1. trigonal B2AlN3 (P3m1), Si substitutional on B (site 2 of 4), dopant: Si, 25%: r2SCAN net spin moment of the cell 0.939 μB, largest spin moment on one atom 0.164 μB